DFT results

BONH2 (P-1, no. 2)
functional: HSE06+D3
magnetic moment per atom: 0.00 μB/atom

Mg2Ni2Al2O9 (P-3c1, no. 165), temperature: 300
functional: r2SCAN
lattice thermal conductivity along the c axis at 300 K (BTE, r2SCAN): 19.41 W m⁻¹ K⁻¹

Cu2NiV2O8 (P21/c)
functional: r2SCAN
average volume per atom: 10.8 Å3/atom

Mg2OsAg (Fm-3m)
functional: r2SCAN
G-modulus: 46 GPa
Young's modulus: 122 GPa